Simulation summary

[ωB97M-V//ωB97X-D3(BJ)] gas-phase dissociation NiCl2(py)⁻ → NiCl2⁻ + pyridine, py: pyridine (remark: not checked against measurements): dissociation energy at 0 K = 0.36 eV
[ωB97M-V//ωB97X-D3(BJ)] the gas-phase dissociation GeBrI2⁺ → GeI2⁺ + Br (remark: not checked against measurements): dissociation energy at 0 K = 2.75 eV
[ωB97M-V//ωB97X-D3(BJ)] gas-phase dissociation ZnEt(CF3)⁻ → Zn(CF3)⁻ + C2H5 (remark: not checked against measurements): dissociation energy at 0 K = 1.32 eV
[ωB97M-V//ωB97X-D3(BJ)] gas-phase dissociation Te(OH)(OiPr)⁺ → Te(OH) + OiPr⁺ (rearranged) (remark: not checked against measurements): dissociation energy at 0 K = 0.04 eV
[ωB97M-V//ωB97X-D3(BJ)] gas-phase dissociation In(SiMe3)Cl2⁻ → InCl2⁻ + SiMe3 (remark: not checked against measurements): dissociation energy at 0 K = 1.13 eV
[ωB97M-V//ωB97X-D3(BJ)] the gas-phase dissociation SnCl3(NHMe)⁻ → SnCl2(NHMe)⁻ + Cl (remark: not checked against measurements): dissociation energy at 0 K = 2.23 eV
[ωB97M-V//ωB97X-D3(BJ)] gas-phase dissociation Mo(EtCp)(NO)⁺ → Mo(NO) + EtCp⁺ (remark: not checked against measurements; spin-contaminated; a ground state's spin is unsure): dissociation energy at 0 K = 5.37 eV
[ωB97M-V//ωB97X-D3(BJ)] gas-phase dissociation InHMe2⁺ → InMe2 + H⁺ (remark: not checked against measurements): dissociation energy at 0 K = 8.12 eV
[ωB97M-V//ωB97X-D3(BJ)] gas-phase dissociation Ge(dmamp)2⁻ (rearranged) → Ge(dmamp) + dmamp⁻, dmamp: 1-dimethylamino-2-methyl-2-propoxo (remark: not checked against measurements; the ion is at best metastable): dissociation energy at 0 K = 1.66 eV
[ωB97M-V//ωB97X-D3(BJ)] gas-phase dissociation WEtCl5⁺ (rearranged) → WEtCl4 + Cl⁺ (remark: not checked against measurements): dissociation energy at 0 K = 7.63 eV
[ωB97M-V//ωB97X-D3(BJ)] gas-phase dissociation Ni(CO)3(PMe3)⁺ → Ni(CO)2(PMe3) + CO⁺ (remark: not checked against measurements; the double hybrid and the other functionals disagree): dissociation energy at 0 K = 8.51 eV
[ωB97M-V//ωB97X-D3(BJ)] gas-phase dissociation Sn(SiMe3)Cl3⁺ → SnCl3⁺ + SiMe3 (remark: not checked against measurements): dissociation energy at 0 K = 2.81 eV
[ωB97M-V//ωB97X-D3(BJ)] gas-phase dissociation InO⁺ (in loosely held pieces) → In + O⁺ (remark: not checked against measurements; unsure, as CCSD(T) disagrees): dissociation energy at 0 K = 8.23 eV
[ωB97M-V//ωB97X-D3(BJ)] gas-phase dissociation SiCl3(NH3)⁻ (in loosely held pieces) → SiCl2(NH3)⁻ (as loosely held pieces) + Cl (remark: not checked against measurements): dissociation energy at 0 K = 4.66 eV
[ωB97M-V//ωB97X-D3(BJ)] gas-phase dissociation RhCp(C2Me2)⁺ → RhCp + MeC≡CMe⁺, C2Me2: 2-butyne (remark: not checked against measurements): dissociation energy at 0 K = 4.60 eV
[ωB97M-V//ωB97X-D3(BJ)] bond scission of CCl⁺ in vacuum leading to separated C⁺ and Cl (remark: not checked against measurements): dissociation energy at 0 K = 6.70 eV